Computed values

* trigonal Mo₂CrS₂Se₄ in P3m1, #156, -2% biaxial strain in the (0001) plane: rVV10 (remark: not the ground state; doubtful) volume per atom 20 Å³ per atom
* hexagonal IrAgZn₄Si₂ (iridium silver zinc silicide) in P6̄m2, #187, on the lattice of IrRhZn4Si2: hybrid DFT (HSE06) calculated bandgap 0.0 eV